First-principles data

At the LDA level, CsRb2TaS2Se2 [Fmm2, No. 42] shows an energy of mixing from Rb3TaS2Se2 and Cs3TaS2Se2 in the Fmm2 structure of -7.228 meV/atom.